DFT results

* Ba$_{3}$SrO$_{8}$ in Immm: r2SCAN meta-GGA average distance d$_{avg}$ from Sr to the 10 nearest atoms 2.684 angstrom